Simulation summary

ZrLi₈O₆ (R-3) by revPBE => calculated VBM–CBM gap 5.1 eV